With rMS-RPBEl, we obtain for ScAgCuAl (F-43m) a near-Fermi-level density of states (DOS, window half-width ≈ 0.2 eV) of 0.404 states/eV per atom and an average Fermi velocity of 5.926 10⁵ m/s. With optB88-vdW, we obtain for Ta2W2Re (I4mm) a near-Fermi-level density of states (DOS, window half-width ≈ 0.2 eV) of 0.340 states/eV per atom.